Computed values

## film of rhombohedral GaF₃(112̄0) on tetragonal BaAl₂Te₄(100)
r2SCAN+rVV10 with HSE06 band edges results
valence band step from the substrate to the film: -5.80 eV
conduction band step from the substrate to the film: -0.0500 eV

## film of cubic Pd₃Sn(110) on orthorhombic Ca₃AsN(100)
r2SCAN+rVV10 results
remark: this method failed a lab check: work of separation
work of separation W_sep: 2.35 J/m²